First-principles data

Within OFR2, Y2AsTe [R-3m, #166] is found to have a mean density of states in a window of roughly ±0.2 eV centred on E_F of 0.375 states/eV per atom and a Fermi velocity averaged over the Fermi surface of 6.123 10⁵ m/s.
BeCd3Se4 [I-42m] was studied in PET-OMAD-S (machine-learned potential), where its stiffness matrix element C44 equals 29.25 GPa, its Voigt-Reuss-Hill Poisson ratio ν_VRH equals 0.332, its longitudinal sound velocity v_l (polycrystalline) equals 3.919 km/s, its S-wave velocity of the polycrystalline material equals 1.966 km/s and its Debye temperature derived from elastic moduli equals 225.3 K.
CaZnGa3 [I-4m2, #119] was studied in PBEsol, where its calculated energy band gap equals 0.0 eV.
Experiment gives AgIO3 (Pca21) a band gap of 3.4 eV (approximate value). AgIO3 [R3m, #160] was studied in LDA, where its calculated minimum direct energy gap equals 2.024 eV.
Ti2NbTe2 [I4/mmm] was studied in r²SCAN+D3(BJ), where its average volume per atom equals 22 Å³/atom.
Ga2Si4O11 [P-1, #2] was studied in MACE-MPA-0+D3(BJ) (machine-learned potential), where its average volume per atom equals 14 Å³/atom.
HfMoCN [P31m] was studied in PET-OMAD-S (machine-learned potential), where its average volume per atom equals 12 Å³/atom.
Within PET-OMat-S (machine-learned potential), LuScO3 [P21/m, #11] is found to have an average volume per atom of 12 Å³/atom.